Calculated properties

Calculations on hexagonal Rn [No. 194] with r2SCAN+D3(BJ) yield an arithmetic mean of the Voigt and Reuss shear moduli of 1.95 GPa, a Young's modulus (Voigt–Reuss–Hill average) of 4.87 GPa, an energy relative to fcc of -0.01 meV/atom and a Hill-averaged Poisson ratio of 0.251.